DFT results

According to DFT-r2SCAN, Sr2Pd5Ga3 (#72) has a Fermi-level density of states of 0.40 per eV per atom. According to DFT-r2SCAN, SrCu3Si (#74) has a Fermi-level density of states of 0.32 per eV per atom. At the DFT-r2SCAN level, Ni4Al3Si (#123) shows a Fermi-level density of states of 0.33 per eV per atom. At the DFT-r2SCAN level, LaMgPt2P2 (#164) shows a Fermi-level density of states of 0.20 per eV per atom.